Compound  Symmetry  Case  Theory  Remark  Result
B1 magnesium oxide (100) with a trigonal Co₂AlSi₂(112̄0) overlayer, coincidence cell 2  -  -  r²SCAN+rVV10  this method failed a lab check: work of separation  ideal work of separation (W_sep) 0.686 J/m²
Au₃Hf/a-HfO₂ gate stack  -  -  r²SCAN with HSE06 band edges  a learned potential made the glass; doubtful  EF − Ev at the interface 4.01 eV
InₓGa₁₋ₓAs (x = 0.4375)/InₓAl₁₋ₓAs (x = 0.75) interface on In₀.₅Al₀.₅As(001)  -  -  HSE06 + spin-orbit coupling  -  conduction band discontinuity ΔEc (positive if higher in In₀.₇₅Al₀.₂₅As) 0.167 eV; valence band discontinuity ΔEv (positive if higher in In₀.₄₃₇₅Ga₀.₅₆₂₅As) 0.0692 eV; computed energy gap of In₀.₄₃₇₅Ga₀.₅₆₂₅As 0.645 eV; computed energy gap of In₀.₇₅Al₀.₂₅As 0.881 eV
tantalum nitride/a-ZrO₂ gate stack  -  -  r²SCAN with HSE06 band edges  a learned potential made the glass; doubtful  EF − Ev at the interface 4.10 eV
bilayer LuCl(OH)2  -  -  r²SCAN+rVV10  this method failed a lab check: normal stiffness  layer-breathing force constant per unit area (Kz) 166 GPa/nm
tungsten(110) deposited on zircon-structured zirconium silicate (100)  -  -  r²SCAN+rVV10  this method failed a lab check: a work of adhesion's change between two substrates  separation work 1.22 J/m²; Wad (capped at 2γ_metal) 1.22 J/m²; θc 133 degrees
rhombohedral neodymium aluminate (0001) with a face-centered cubic gold(111) overlayer, coincidence cell 4  -  -  r²SCAN+rVV10  -  shortest interatomic distance across the interface 2.31 Å; interface dipole (ID) 1.15 eV
hexagonal copper aluminum oxide (101̄0) with a cubic magnesium aluminate (100) overlayer  -  -  r²SCAN+rVV10  -  shortest interatomic distance across the interface 1.81 Å
antifluorite beryllium carbide (111) with a cubic rubidium manganese fluoride (111) overlayer  -  -  r²SCAN+rVV10  -  ideal work of separation (W_sep) 0.915 J/m²; shortest interatomic distance across the interface 1.52 Å; interface dipole (ID) 0.909 eV
indium/In₂AsP(110) Schottky junction  -  -  r²SCAN  -  interfacial energy γ 0.403 J/m²
HoPtAl  P-62m  partner: Mg(0001), face: (1 0 0)  r²SCAN+rVV10  -  work of adhesion to Mg(0001) (r2SCAN+rVV10) 1.99 J/m²; wetting ratio with the magnesium (0001) surface calculated using r2SCAN with the rVV10 van der Waals correction 1.41
hexagonal aluminum nitride (101̄0)/rhombohedral RbDyO₂(0001) stack  -  -  r²SCAN+rVV10 with HSE06 band edges  4f levels left out  valence band discontinuity ΔEv (positive if higher in AlN) -3.42 eV; conduction band discontinuity ΔEc (positive if higher in AlN) -2.81 eV